Calculated properties

Calculations on Pb2TiO6 [P42/mnm] with r2SCAN+rVV10 yield a density of 8.14 g/cm3, a signed distance to the hull of all other phases (positive above) of 45 meV per atom and a cohesive energy per atom of 4.90 eV/atom.
Calculations on Y2ScO3N [R3m] with r2SCAN meta-GGA yield a ΔHf of -3.2 eV/atom.
With r2SCAN+rVV10, we obtain for La2CoTiS5 [P4mm] a volume of 22 Å³/atom.
With r2SCAN+rVV10, we obtain for AgSn2Bi3 [P3m1] a density of 8.38 g/cm3, a signed distance to the hull of all other phases (positive above) of 20 meV per atom, a cohesive energy per atom of 2.94 eV/atom and a DOS at EF of 0.12 per eV per atom.
With r2SCAN meta-GGA, we obtain for Zr6SnSi2 [P4/ncc] a volume of 21 Å³/atom.
With GGA-PBEsol, we obtain for Zr3Co [Cmcm] a K0 of 111 GPa.
With r2SCAN meta-GGA, we obtain for the (001) surface plane of η-Mn3N2 [I4/mmm] a WF of 3.4 eV.
Calculations on ordered Ge0.75Si0.25 [Pmma] with r2SCAN meta-GGA yield a density of 4.62 g/cm3, a signed distance to the hull of all other phases (positive above) of 6 meV per atom and a cohesive energy per atom of 4.07 eV/atom.
With r2SCAN+U+rVV10, we obtain for GaRhO2(SeO3) [Pna2_1] (nonmagnetic calculation) a ΔHf of -1.2 eV/atom.
With r2SCAN+rVV10, we obtain for Y2Co2Se5 [P4_2/nmc] a volume of 23 Å³/atom.
With r2SCAN meta-GGA, we obtain for K2NiF4-type La2NiO4 a K0 of 162 GPa.
With r2SCAN+U, we obtain for CaFeRuO4 [Pnma] a theoretical electronic band gap of 0.7 eV.
With r2SCAN+DMFT at 600 K with a fixed double counting, paramagnetic, we obtain for YCo3B2 [P6/mmm] (double counting: fixed, kelvin: 600) a theoretical paramagnetic-phase band gap from dynamical mean-field theory of 0.0 eV. Measurements on YCo3B2 (P6/mmm) find a band gap of 0 eV (a metal, no gap).
Calculations on Ni2Mo3O8 [P63mc] with r2SCAN+DMFT at 600 K yield a magnetic-ion share of the DOS at whichever edge of that gap has the smaller share of 0.00 %.
With r2SCAN+rVV10, we obtain for Na3LiCd2Bi2O [Immm] a ΔHf of -0.7 eV/atom.
Calculations on RuCu [C2/m] with r2SCAN meta-GGA yield a density of 10.89 g/cm3, a signed distance to the hull of all other phases (positive above) of 40 meV per atom, a cohesive energy per atom of 5.06 eV/atom and a DOS at EF of 0.57 per eV per atom.